[r2SCAN] BaAg₉Zn₂ (I4₁/amd): calculated band gap = 0.00 eV